{"formula": "W2VTaS8", "sg": "#44", "xc": "PBEsol", "density of states within about 0.4 eV of the Fermi level [states/eV per atom]": 0.327, "spin polarisation near the Fermi level [%]": -7.94, "largest spin moment on one atom [μB]": 0.854}
{"formula": "Pd2AgCu3", "sg": "#70", "xc": "AM05", "density of states within about 0.4 eV of the Fermi level [states/eV per atom]": 0.383}
{"formula": "HfMnRhFe", "sg": "#129", "xc": "PBEsol", "density of states within about 0.4 eV of the Fermi level [states/eV per atom]": 0.871, "spin polarisation near the Fermi level [%]": 47.23, "largest spin moment on one atom [μB]": 3.150, "energy relative to the F-43m order [meV/atom]": 49.68}
{"formula": "TaV3B4", "sg": "Cm", "case": "Cm order", "xc": "r2SCAN", "density of states within about 0.4 eV of the Fermi level [states/eV per atom]": 0.299}